Computed values

Crystal  Case  Theory  Remark  Segregation energy relative to a substitutional site in bulk NiSi (negative = favorable segregation) [eV]
Ti on the Si site at the (110) twin boundary in MnP-type NiSi  on the most open Si site of the GB, 1 solute/0.68 nm²  r²SCAN  not checked against measurements  -0.05